Calculated properties

Task: estimate the GGA-PBEsol result for Ta3MoW4 [P4/mmm].
Answer: resistivity at 300 K 4.2 μΩ cm

Task: estimate the GGA-PBEsol result for GaRuZn [#47] (in the unit cell of MgRuGa).
Answer: resistivity at 300 K 10.5 μΩ cm

Task: estimate the r²SCAN result for Zn$_3$YCa$_2$ [#123].
Answer: resistivity at 300 K 26.9 μΩ cm

Q: What does GGA-PBEsol give for NbRh2Zn [I4/mmm]?
A: The resistivity at 300 K is 13.1 μΩ cm.

Q: What does GGA-PBEsol give for Co2AgAl3 [P4/mmm]?
A: The resistivity at 300 K is 11.3 μΩ cm.

Q: What does GGA-PBEsol give for Ta3Rh5 [Amm2] (on the lattice of Mo3Rh5)?
A: The resistivity at 300 K is 39.0 μΩ cm.

Q: What does GGA-PBEsol give for Al$_3$CoTa$_2$ [#166]?
A: The resistivity at 300 K is 36.9 μΩ cm.

Task: estimate the GGA-PBEsol result for ordered Ta$_{1.5}$Nb$_{0.5}$C [#6].
Answer: resistivity at 300 K 17.4 μΩ cm

Q: What does GGA-PBEsol give for RuWTa$_2$ [#225] (remark: doubtful: two programs disagree under PBEsol)?
A: The resistivity at 300 K is 8.1 μΩ cm.

Q: What does GGA-PBEsol give for TaNbW2C2 [P3m1]?
A: The resistivity at 300 K is 10.9 μΩ cm.

Task: estimate the GGA-PBEsol result for InMoTaC [#164].
Answer: resistivity at 300 K 36.4 μΩ cm

Task: estimate the r²SCAN result for body-centered cubic vanadium metal (remark: doubtful).
Answer: resistivity at 300 K 30.6 μΩ cm
In the lab, V (Im-3m) shows a resistivity of 19.7 μΩ cm (293 K).